With PET-MAD-S 1.6 (machine-learned potential), we obtain for GaAlAsSb [R3m] (-1% (10-10) biaxial strain) an E(ε) − E(0) of 1.769 meV/atom and a half-trace of the in-plane stress tensor (compression negative) of -1.163 GPa.

Calculations on Mn$_3$Ga [Pm-3n] (uniaxially strained by -0.5% along [111]) with PET-OMat-S (machine-learned potential) yield an E(ε) − E(0) of 0.229 meV/atom and a stress along the uniaxial loading direction (positive for tension) of -1.228 GPa.

Calculations on Cd$_3$HgSe$_2$Te$_2$ [Pmm2] (-2% (001) biaxial strain) with PBE yield an E(ε) − E(0) of 3.295 meV/atom and a half-trace of the in-plane stress tensor (compression negative) of -0.804 GPa.

With PET-OMAD-S (machine-learned potential), we obtain for Hf2ZrTiO8 [P-42m] (+1.5% uniaxial strain along [100]) an E(ε) − E(0) of 2.040 meV/atom and a stress along the uniaxial loading direction (positive for tension) of 3.852 GPa.